Computed values

At the GGA-PBEsol level, a (0001)-oriented trigonal yttrium oxyfluoride surface (18.8-Å-thick slab) shows a ⟨dNN⟩ of 2.294 Å, a z_max − z_min of the slab's atomic positions of 17.09 Å and a shortest interatomic contact of 2.248 Å.

According to GGA-PBE, a (100)-oriented t-zirconia surface (3.6-Å-thick slab) has a ⟨dNN⟩ of 1.994 Å, a z_max − z_min of the slab's atomic positions of 1.892 Å and a shortest interatomic contact of 1.994 Å.

At the r²SCAN level, a (110)-oriented Nb₂Cr₂CN surface (P4mm) (8.6-Å-thick slab) shows a ⟨dNN⟩ of 2.043 Å, a z_max − z_min of the slab's atomic positions of 6.873 Å and a shortest interatomic contact of 1.971 Å.

At the GGA-PBEsol level, a (001)-oriented ordered Hf₀.₅Zr₀.₅Si surface (P2₁/c) (12.2-Å-thick slab) shows a ⟨dNN⟩ of 2.544 Å, a z_max − z_min of the slab's atomic positions of 11.03 Å and a shortest interatomic contact of 2.404 Å.

According to GGA-PBE, the (10-10) surface of TaNbN2 (P-3m1) (5.1 Å film) has a ⟨dNN⟩ of 2.117 Å, a z_max − z_min of the slab's atomic positions of 3.813 Å and a shortest interatomic contact of 2.065 Å.

At the GGA-PBEsol level, a (10-10)-oriented Zr₂NbN₃ surface (P-3m1) (11.0-Å-thick slab) shows a ⟨dNN⟩ of 2.137 Å, a z_max − z_min of the slab's atomic positions of 9.765 Å and a shortest interatomic contact of 1.957 Å.

According to GGA-PBE, the (001) surface of TiO2 (Pnma) (9.0 Å film) has a ⟨dNN⟩ of 1.858 Å, a z_max − z_min of the slab's atomic positions of 7.720 Å and a shortest interatomic contact of 1.804 Å.

At the GGA-PBEsol level, a (0001)-oriented Mo₃InSe₃ surface (P6₃/m) (9.0-Å-thick slab) shows a ⟨dNN⟩ of 2.626 Å, a z_max − z_min of the slab's atomic positions of 6.872 Å and a shortest interatomic contact of 2.514 Å.

According to GGA-PBEsol, a (001)-oriented B20 rhodium germanide surface (P2₁3) (4.9-Å-thick slab) has a ⟨dNN⟩ of 2.466 Å, a z_max − z_min of the slab's atomic positions of 3.020 Å and a shortest interatomic contact of 2.465 Å.

According to GGA-PBE, the (001) surface of Li2MnCoAs2 (P-4m2) (18.7 Å film) (remark: doubtful) has a ⟨dNN⟩ of 2.497 Å, a z_max − z_min of the slab's atomic positions of 16.41 Å and a shortest interatomic contact of 2.388 Å.

According to GGA-PBE, a (0001)-oriented AgCu₃O₂ surface (R-3m) (12.5-Å-thick slab) has a ⟨dNN⟩ of 1.924 Å, a z_max − z_min of the slab's atomic positions of 11.32 Å and a shortest interatomic contact of 1.824 Å.

At the GGA-PBE level, a (100)-oriented RuNiGe₂ surface (P2₁) (14.3-Å-thick slab) shows a ⟨dNN⟩ of 2.438 Å, a z_max − z_min of the slab's atomic positions of 12.90 Å and a shortest interatomic contact of 2.375 Å.

According to GGA-PBEsol, a (100)-oriented ZrCoNiSi₂ surface (I-4m2) (7.4-Å-thick slab) has a ⟨dNN⟩ of 2.309 Å, a z_max − z_min of the slab's atomic positions of 5.924 Å and a shortest interatomic contact of 2.181 Å.

According to GGA-PBEsol, a (010)-oriented V₂TaMoC₄ surface (C2/m) (4.5-Å-thick slab) has a ⟨dNN⟩ of 2.046 Å, a z_max − z_min of the slab's atomic positions of 3.074 Å and a shortest interatomic contact of 1.964 Å.

According to GGA-PBE, the (11-20) surface of HfSi (P63/mmc) (3.7 Å film) has a ⟨dNN⟩ of 2.634 Å, a z_max − z_min of the slab's atomic positions of 2.212 Å and a shortest interatomic contact of 2.634 Å.

According to GGA-PBE, a (010)-oriented NbVP₂ surface (Imm2) (6.6-Å-thick slab) has a ⟨dNN⟩ of 2.430 Å, a z_max − z_min of the slab's atomic positions of 5.516 Å and a shortest interatomic contact of 2.354 Å.

According to GGA-PBEsol, the (11-20) surface of ScAlN2 (R-3m) (9.1 Å film) has a ⟨dNN⟩ of 1.992 Å, a z_max − z_min of the slab's atomic positions of 7.665 Å and a shortest interatomic contact of 1.916 Å.

According to GGA-PBEsol, a (0001)-oriented rhombohedral antimony surface (R-3m) (11.1-Å-thick slab) has a ⟨dNN⟩ of 2.922 Å, a z_max − z_min of the slab's atomic positions of 8.920 Å and a shortest interatomic contact of 2.918 Å.

According to GGA-PBE, a (100) film of BaAl4 (about 9 Å thick, with In for the outermost Al) has a ⟨dNN⟩ of 2.918 Å, a thickness excluding van der Waals radii of 7.541 Å and a first-neighbor distance from a substitutional site to the film's host atoms of 2.884 Å.

According to GGA-PBEsol, a (0001)-oriented rhombohedral nickel subsulfide surface (9.3-Å-thick slab) has a ⟨dNN⟩ of 2.191 Å, a z_max − z_min of the slab's atomic positions of 8.209 Å and a shortest interatomic contact of 2.149 Å.

According to GGA-PBEsol, a (110)-oriented FeCoB surface (Fmmm) (3.6-Å-thick slab) has a ⟨dNN⟩ of 1.957 Å, a z_max − z_min of the slab's atomic positions of 2.440 Å and a shortest interatomic contact of 1.826 Å.

At the r²SCAN level, a (100)-oriented Ti₃MoSi₂C₆ surface (C2) (9.7-Å-thick slab) shows a ⟨dNN⟩ of 1.900 Å, a z_max − z_min of the slab's atomic positions of 8.183 Å and a shortest interatomic contact of 1.813 Å.

According to r²SCAN, the (11-20) surface of ScCu2N2I (P-6m2) (4.8 Å film) has a ⟨dNN⟩ of 2.055 Å, a z_max − z_min of the slab's atomic positions of 4.984 Å and a shortest interatomic contact of 1.906 Å.

According to r²SCAN, a (100)-oriented NiPdSi₂ surface (P2₁) (4.5-Å-thick slab) has a ⟨dNN⟩ of 2.380 Å, a z_max − z_min of the slab's atomic positions of 2.588 Å and a shortest interatomic contact of 2.327 Å.

At the GGA-PBE level, a (11-20)-oriented ordered Mg₀.₅Zn₀.₅O surface (R3m) (6.5-Å-thick slab) shows a ⟨dNN⟩ of 1.921 Å, a z_max − z_min of the slab's atomic positions of 4.946 Å and a shortest interatomic contact of 1.869 Å.

According to GGA-PBEsol, the (001) surface of Ni (Fm-3m) (10.4 Å film) has a ⟨dNN⟩ of 2.419 Å, a z_max − z_min of the slab's atomic positions of 8.554 Å and a shortest interatomic contact of 2.404 Å.

According to GGA-PBE, a (0001)-oriented Ni3Sn-type MoRh₃ surface (6.6-Å-thick slab) has a ⟨dNN⟩ of 2.637 Å, a z_max − z_min of the slab's atomic positions of 4.306 Å and a shortest interatomic contact of 2.628 Å.

At the GGA-PBEsol level, a (10-10)-oriented L11 NiCu surface (4.3-Å-thick slab) shows a ⟨dNN⟩ of 2.367 Å, a z_max − z_min of the slab's atomic positions of 3.300 Å and a shortest interatomic contact of 2.338 Å.

At the GGA-PBEsol level, a (111) slab of sodium sulfide (~11 Å thick, outermost Na replaced by Ag) shows a ⟨dNN⟩ of 2.750 Å, a thickness excluding van der Waals radii of 8.170 Å and a first-neighbor distance from a substitutional site to the film's host atoms of 2.677 Å.

At the r2SCAN+D3(BJ) level, a two-dimensional crystal of AgP₂BiSe₆ (R-3) (3 layers thick) shows a ⟨dNN⟩ of 2.326 Å, a thickness excluding van der Waals radii of 16.93 Å and an average interlayer spacing of 6.673 Å.

At the GGA-PBEsol level, a (110)-oriented Fe₂CoNi surface (P4/mmm) (8.1-Å-thick slab) shows a ⟨dNN⟩ of 2.375 Å, a z_max − z_min of the slab's atomic positions of 6.279 Å and a shortest interatomic contact of 2.351 Å.

According to GGA-PBEsol, a (110)-oriented γ-copper(I) bromide surface (F-43m) (15.8-Å-thick slab) (remark: doubtful: the cells may differ in a second way, such as a distortion that only some of them made, so their differences needn't come from the stated change) has a ⟨dNN⟩ of 2.387 Å, a z_max − z_min of the slab's atomic positions of 14.19 Å and a shortest interatomic contact of 2.355 Å.